indium vanadate-V, point defect N<sub>O</sub>, Wyckoff site 4g, x = 0.25, y = 0.12, z = 0.61 by r2SCAN with HSE06 band edges => E<sub>ZPL</sub> (electron capture, initial charge 0) 1.59 eV, Franck–Condon shift for electron capture at charge 0 0.95 eV, mean phonon energy E<sub>ph</sub> for capture of an electron by the 0 charge state 62 meV, lower bound on the HR factor for electron capture at charge 0 15.4, classical barrier height E<sub>b</sub> for radiationless electron capture at defect charge 0 0.11 eV, luminescence peak if a centre of charge 0 captures an electron radiatively 0.64 eV
scandium aluminate perovskite (Pnma, No. 62), point defect Al<sub>Sc</sub> by r2SCAN with HSE06 band edges (remark: further charges may be stable) => E<sub>ZPL</sub> (electron capture, initial charge +1) 5.86 eV, Franck–Condon shift for electron capture at charge +1 1.56 eV, mean phonon energy E<sub>ph</sub> for capture of an electron by the +1 charge state 65 meV, lower bound on the HR factor for electron capture at charge +1 24.1, classical barrier height E<sub>b</sub> for radiationless electron capture at defect charge +1 2.97 eV, luminescence peak if a centre of charge +1 captures an electron radiatively 4.30 eV